* ligand-exchange intermediate for WOF$_{4}$(g) + AlI$_{3}$(g) → WOF$_{3}$I(g) + AlFI$_{2}$(g), singlet state, off-pathway, with both old and new bonds present: ωB97M-V//ωB97X-D3(BJ) (remark: not checked against measurements) enthalpy at 298 K relative to the separated reactants -83.6 kJ/mol
* bare NiAl(110), ordered monolayer of the carboxylic acid C12H24O3 (R-COOH → RCOO* + ½ H2, R = 11-hydroxyundecyl), 3.46 molecules per nm², 2 per cell: rev-vdW-DF2 (remark: this kind of calculation missed its lab check; such tilts were far too large) mean tilt of the tails from the surface normal 51.5 degrees
* CuI adsorbed on the Al/Cu-terminated (101) surface of θ-CuAl$_{2}$: r2SCAN+rVV10//rev-vdW-DF2 (remark: the same calculation in rev-vdW-DF2 missed its lab check on binding energies) harmonic free energy of adsorption at 10 Pa (200 °C) -2.64 eV, harmonic free energy of adsorption at 10 Pa (300 °C) -2.40 eV, harmonic free energy of adsorption at 10 Pa (400 °C) -2.16 eV
* Si(001) 2×1 surface without co-adsorbates, reaction I* + H* → HI(g) (recombinative desorption) at facing atoms of two dimer rows (Si-I and Si-H), lateral cell area of 2.36 nm²: RPBE//r2SCAN+rVV10 (remark: r2SCAN+rVV10 missed its lab check on barriers; a spin crossing wasn't calculated; a state with two lone dangling bonds may have a lower, spin-polarized form; no saddle was found) activation barrier 1.98 eV